Calculations on a single gas-phase pair of neutral P and S atoms (lowest-energy electronic solution found) with scalar-relativistic r2SCAN yield an energy of the HOMO with the atoms 0.4 Å apart of -6.88 eV, an energy of the HOMO with the atoms 0.45 Å apart of -5.78 eV, an energy of the HOMO with the atoms 0.5 Å apart of -5.05 eV, an energy of the HOMO with the atoms 0.6 Å apart of -5.29 eV, an energy of the HOMO with the atoms 0.7 Å apart of -3.42 eV and an energy of the HOMO with the atoms 0.8 Å apart of -2.18 eV.
With scalar-relativistic r2SCAN, we obtain for an isolated pair of neutral He and Re atoms (lowest electronic state found) an energy of the HOMO with the atoms 2.4 Å apart of -4.60 eV, an energy of the HOMO with the atoms 2.6 Å apart of -4.68 eV, an energy of the HOMO with the atoms 2.8 Å apart of -4.75 eV, an energy of the HOMO with the atoms 3 Å apart of -4.80 eV and an energy of the HOMO with the atoms 3.25 Å apart of -4.84 eV.
Calculations on a single gas-phase pair of neutral C and In atoms (lowest-energy electronic solution found) with scalar-relativistic r2SCAN yield an energy of the HOMO with the atoms 0.15 Å apart of -7.38 eV, an energy of the HOMO with the atoms 0.2 Å apart of -6.40 eV, an energy of the HOMO with the atoms 0.25 Å apart of -6.57 eV, an energy of the HOMO with the atoms 0.3 Å apart of -6.54 eV, an energy of the HOMO with the atoms 0.35 Å apart of -6.62 eV and an energy of the HOMO with the atoms 0.4 Å apart of -6.55 eV.
Calculations on a single gas-phase pair of neutral Rb and Hf atoms (lowest-energy electronic solution found) with scalar-relativistic r2SCAN yield an energy of the HOMO with the atoms 1.4 Å apart of -3.19 eV, an energy of the HOMO with the atoms 1.5 Å apart of -3.10 eV, an energy of the HOMO with the atoms 1.6 Å apart of -3.12 eV, an energy of the HOMO with the atoms 1.8 Å apart of -2.89 eV, an energy of the HOMO with the atoms 2 Å apart of -2.63 eV and an energy of the HOMO with the atoms 2.2 Å apart of -2.53 eV.
With scalar-relativistic r2SCAN, we obtain for a single gas-phase pair of neutral Li and Mn atoms (lowest-energy electronic solution found) an energy of the HOMO with the atoms 1.3 Å apart of -4.44 eV, an energy of the HOMO with the atoms 1.4 Å apart of -4.32 eV, an energy of the HOMO with the atoms 1.5 Å apart of -4.04 eV, an energy of the HOMO with the atoms 1.6 Å apart of -3.71 eV, an energy of the HOMO with the atoms 1.8 Å apart of -3.16 eV and an energy of the HOMO with the atoms 2 Å apart of -2.78 eV.
Calculations on a single gas-phase pair of neutral P and V atoms (lowest-energy electronic solution found) with scalar-relativistic r2SCAN yield an energy of the HOMO with the atoms 0.45 Å apart of -4.91 eV, an energy of the HOMO with the atoms 0.5 Å apart of -5.44 eV, an energy of the HOMO with the atoms 0.6 Å apart of -5.54 eV, an energy of the HOMO with the atoms 0.7 Å apart of -4.96 eV, an energy of the HOMO with the atoms 0.8 Å apart of -3.97 eV and an energy of the HOMO with the atoms 0.9 Å apart of -3.88 eV.
With scalar-relativistic r2SCAN, we obtain for a single gas-phase pair of neutral Be and Cs atoms (lowest-energy electronic solution found) an energy of the HOMO with the atoms 1.5 Å apart of -3.17 eV, an energy of the HOMO with the atoms 1.6 Å apart of -3.12 eV, an energy of the HOMO with the atoms 1.8 Å apart of -2.99 eV, an energy of the HOMO with the atoms 2 Å apart of -2.83 eV, an energy of the HOMO with the atoms 2.2 Å apart of -2.58 eV and an energy of the HOMO with the atoms 2.4 Å apart of -2.29 eV.
With scalar-relativistic r2SCAN, we obtain for a single gas-phase pair of neutral Mn and Sr atoms (lowest-energy electronic solution found) an energy of the HOMO with the atoms 0.25 Å apart of -3.38 eV, an energy of the HOMO with the atoms 0.3 Å apart of -4.27 eV, an energy of the HOMO with the atoms 0.35 Å apart of -4.64 eV, an energy of the HOMO with the atoms 0.4 Å apart of -4.98 eV, an energy of the HOMO with the atoms 0.45 Å apart of -4.61 eV and an energy of the HOMO with the atoms 0.5 Å apart of -4.00 eV.